DFT results

Calculations on the (01-11) trigonal COs₃Tc₂ surface (P-3m1, No. 164) with r²SCAN yield a specific surface energy of 3.6 J/m2.
With r²SCAN, we obtain for the (210) surface of LiGa2Al (P4/mmm) a specific surface energy of 0.8 J/m2.